DFT results

With r²SCAN+rVV10, we obtain for Bi2ZnSr (I4/mmm) a heat of formation of -0.54 eV per atom. Calculations on SnRhNa (Pnma) with DFT (PBEsol) yield a heat of formation of -0.29 eV per atom.